Calculations on a surface O atom (bonded to 5 Mg, and to Si of the adsorbate; 0.1 Å above the adsorbate-free surface's top heavy atom) beside reacted trisilylamine (rearranged) on clean MgO(100) surface (surface concentration Γ = 0.71 nm⁻²) with r2SCAN+rVV10 (remark: other products may be lower) yield a shortest bond length O-Mg of 2.13 Å, a longest bond length O-Mg of 2.22 Å and a bond length O-Si (to the adsorbate) of 1.93 Å.